transition-state theory on r²SCAN+rVV10 run on one He atom on free-standing monolayer 1H-MoTe2 with one Te vacancy in the upper face (remark: not checked against measurements; rough, by a factor of ten or more; no tunnelling) finished: log₁₀ of the per-pore translocation rate in s⁻¹ from gas at 25 °C and 1 bar = -58.1, decadic logarithm of the pre-exponential factor for sheet penetration (s⁻¹ per opening, free-gas reference at 1 bar, 25 °C) = 6.0, log₁₀ of the per-pore translocation rate in s⁻¹ from gas at 400 °C and 1 bar = -22.0, decadic logarithm of the pre-exponential factor for sheet penetration (s⁻¹ per opening, free-gas reference at 1 bar, 400 °C) = 6.4
transition-state theory on r²SCAN+rVV10 run on one He atom on free-standing graphene with a divacancy rebuilt as three pentagons and three heptagons (remark: not checked against measurements; rough, by a factor of ten or more; no tunnelling) finished: log₁₀ of the per-pore translocation rate in s⁻¹ from gas at 25 °C and 1 bar = -76.1, decadic logarithm of the pre-exponential factor for sheet penetration (s⁻¹ per opening, free-gas reference at 1 bar, 25 °C) = 4.4, log₁₀ of the per-pore translocation rate in s⁻¹ from gas at 400 °C and 1 bar = -30.1, decadic logarithm of the pre-exponential factor for sheet penetration (s⁻¹ per opening, free-gas reference at 1 bar, 400 °C) = 5.5
transition-state theory on rev-vdW-DF2 on r²SCAN+rVV10 geometries run on isolated S atom on a free-standing pristine graphene sheet (remark: not checked against measurements; bonds of the sheet break open; the atom probably desorbs more easily than it passes; rough, by a factor of ten or more; no tunnelling) finished: common logarithm of the rate per second of passage over the barrier through the sheet, from where it lands, at 25 °C = -143.6, common logarithm of the rate per second of passage over the barrier through the sheet, from where it lands, at 400 °C = -56.8
transition-state theory on rev-vdW-DF2 on r²SCAN+rVV10 geometries run on single O atom on a freestanding 1H-WSe₂ monolayer with one Se vacancy in the top surface (remark: not checked against measurements; a lower site may be missing; the highest hop lies on one face, not in the crossing; rough, by a factor of ten or more; no tunnelling) finished: log10 of the penetration rate constant in s⁻¹ from the landing site when arriving from above, 25 °C = -90.8, log10 of the penetration rate constant in s⁻¹ from the landing site when arriving from above, 400 °C = -32.6
transition-state theory on HSE06-D3(BJ) on r²SCAN+rVV10 geometries run on one S atom on free-standing monolayer h-BN with a single B vacancy whose 3 rim atoms are replaced by O (remark: not checked against measurements; bonds of the sheet break open; the atom probably desorbs more easily than it passes; rough, by a factor of ten or more; no tunnelling) finished: common logarithm of the rate per second of passage over the barrier through the sheet, from where it lands, at 25 °C = -31.4, common logarithm of the rate per second of passage over the barrier through the sheet, from where it lands, at 400 °C = -7.3
transition-state theory on rev-vdW-DF2 on r²SCAN+rVV10 geometries run on one F atom on suspended graphene with a hexagonal hexavacancy whose 6 edge carbons are substituted with N (remark: not checked against measurements; rough, by a factor of ten or more; no tunnelling) finished: common logarithm of the rate per second of passage over the barrier through the sheet, from where it lands, at 25 °C = 1.5, common logarithm of the rate per second of passage over the barrier through the sheet, from where it lands, at 400 °C = 8.4
transition-state theory on RPBE-D3(0) on r²SCAN+rVV10 geometries run on one O₂ molecule on free-standing graphene with an O_4V_2 defect (a divacancy whose 4 rim atoms are O) (remark: not checked against measurements; rough, by a factor of ten or more; no tunnelling) finished: log₁₀ of the per-pore translocation rate in s⁻¹ from gas at 25 °C and 1 bar = -66.4, log₁₀ of the per-pore translocation rate in s⁻¹ from gas at 400 °C and 1 bar = -27.1
transition-state theory on HSE06-D3(BJ) on r²SCAN+rVV10 geometries run on one He atom on free-standing monolayer 1H-WS2 with a vacancy of one W and three of its S neighbours (cut from the upper face) (remark: not checked against measurements; the defect has reconstructed, with an atom moved to another site; rough, by a factor of ten or more; no tunnelling) finished: log₁₀ of the per-pore translocation rate in s⁻¹ from gas at 25 °C and 1 bar = -28.6, log₁₀ of the per-pore translocation rate in s⁻¹ from gas at 400 °C and 1 bar = -8.8
transition-state theory on RPBE-D3(0) on r²SCAN+rVV10 geometries run on one Br atom on suspended graphene containing a double vacancy with its 4 rim C atoms replaced by O (remark: not checked against measurements; bonds of the sheet break open; the atom probably desorbs more easily than it passes; rough, by a factor of ten or more; no tunnelling) finished: common logarithm of the rate per second of passage over the barrier through the sheet, from where it lands, at 25 °C = -45.1, common logarithm of the rate per second of passage over the barrier through the sheet, from where it lands, at 400 °C = -13.8
transition-state theory on HSE06-D3(BJ) on r²SCAN+rVV10 geometries run on one Si atom on free-standing graphene with a four-atom hole (one C and its three neighbours) (remark: not checked against measurements; bonds of the sheet break open; only between two bound sites, not for getting free; leaving the opening costs more; rough, by a factor of ten or more; no tunnelling) finished: common logarithm of the rate per second of passage over the barrier through the sheet, from where it lands, at 25 °C = 0.0, common logarithm of the rate per second of passage over the barrier through the sheet, from where it lands, at 400 °C = 7.0
transition-state theory on HSE06-D3(BJ) on r²SCAN+rVV10 geometries run on one Cl atom on free-standing monolayer h-BN with a mono-H-terminated tetravacancy (one N and its three neighbours removed, 6 terminated rim atoms) (remark: not checked against measurements; the atom probably desorbs more easily than it passes; rough, by a factor of ten or more; no tunnelling) finished: common logarithm of the rate per second of passage over the barrier through the sheet, from where it lands, at 25 °C = -11.6, common logarithm of the rate per second of passage over the barrier through the sheet, from where it lands, at 400 °C = 1.3